DFT results

According to PBE+U, monoclinic Ti$_{3}$CoNaO$_{8}$ in Cm has a ΔE$_{f}$ of -2.9 eV per atom.

According to GGA-PBEsol, rhombohedral ScGa$_{3}$O$_{6}$ in R3 (remark: doubtful: it includes the strain energy of another functional's geometry) has a ΔE$_{f}$ of -2.3 eV per atom.

At the PBE+rVV10L level, rhombohedral MnFeO$_{3}$ in R$\bar{3}$ (remark: doubtful: it includes the strain energy of another functional's geometry) shows a ΔE$_{f}$ of -1.6 eV per atom.

According to DFT-LDA, tetragonal CoMo in P4/mmm (remark: doubtful: it includes the strain energy of another functional's geometry) has a ΔE$_{f}$ of 0.2 eV per atom.

According to PBE+D3(BJ), trigonal AlSbO$_{4}$ in P3$_{2}$21 has a ΔE$_{f}$ of -1.7 eV per atom.

According to PBE+U, orthorhombic FeNiCsF$_{6}$ in Imma has a ΔE$_{f}$ of -2.7 eV per atom.

According to RPBE, rhombohedral AuInSb$_{2}$ in R3m (remark: doubtful: it includes the strain energy of another functional's geometry) has a ΔE$_{f}$ of 0.1 eV per atom.

At the PET-OMat-S (machine-learned potential) level, SrAg2As2 in P4/nmm shows a ΔE$_{f}$ of -0.4 eV per atom.

According to GGA-PBE, orthorhombic ordered Ta$_{0.5}$Nb$_{0.5}$N in Imm2 (remark: doubtful: it includes the strain energy of another functional's geometry) has a ΔE$_{f}$ of -1.1 eV per atom.

At the GGA-PBE level, CrZrN2 in P4/mmm shows a ΔE$_{f}$ of -1.0 eV per atom.

According to PBE+SOC, orthorhombic Be$_{4}$CdSSe$_{4}$ in Imm2 (remark: doubtful: it includes the strain energy of another functional's geometry) has a ΔE$_{f}$ of -0.7 eV per atom.

At the GGA-PBEsol level, tetragonal Be$_{4}$HgTe$_{5}$ in I$\bar{4}$m2 shows a ΔE$_{f}$ of -0.3 eV per atom.

According to GGA-PBE, Eu2HgIn in Fm-3m has a ΔE$_{f}$ of -0.5 eV per atom.

At the GGA-PBEsol level, orthorhombic CuCo$_{3}$ in Pmmm shows a ΔE$_{f}$ of 0.1 eV per atom.

At the GGA-PBE level, hexagonal V$_{3}$Ga$_{3}$N$_{8}$ in P$\bar{6}$ (remark: doubtful: it includes the strain energy of another functional's geometry) shows a ΔE$_{f}$ of -0.5 eV per atom.

According to PBE+U, monoclinic Co$_{7}$MgO$_{8}$ in Cm has a ΔE$_{f}$ of -1.5 eV per atom.

At the rSCAN level, orthorhombic CrSBr in Pmmn (remark: doubtful: it includes the strain energy of another functional's geometry) shows a ΔE$_{f}$ of -1.2 eV per atom.

According to PET-OMAD-S (machine-learned potential), orthorhombic Al$_{4}$MoTi in Amm2 has a ΔE$_{f}$ of -0.3 eV per atom.

At the r²SCAN level, orthorhombic B$_{5}$N$_{3}$As$_{2}$ in Imm2 shows a ΔE$_{f}$ of -0.3 eV per atom.

According to PBEsol+D3(BJ), Ga3AlN2P2 in Cmm2 has a ΔE$_{f}$ of -0.5 eV per atom.

According to PET-OMat-S (machine-learned potential), Zr3Co3Ge2Si in P-6 has a ΔE$_{f}$ of -0.7 eV per atom.

According to SevenNet-l3i5 (machine-learned potential), Mg5Zn2S7 in Immm has a ΔE$_{f}$ of -1.2 eV per atom.

At the rev-vdW-DF2 level, HfNb2N3 in I4/mmm (remark: doubtful: it includes the strain energy of another functional's geometry) shows a ΔE$_{f}$ of -1.6 eV per atom.

At the GGA-PBEsol level, orthorhombic NiMnFe in Fmm2 (remark: doubtful: it includes the strain energy of another functional's geometry) shows a ΔE$_{f}$ of 0.0 eV per atom.